r2SCAN+rVV10 predicts that rhombohedral PtHo<sub>7</sub>I<sub>12</sub> (space group R-3) has a d<sub>NN</sub>(Ho–Pt) of 2.68 Å and a d<sub>NN</sub>(Ho–I) of 3.04 Å.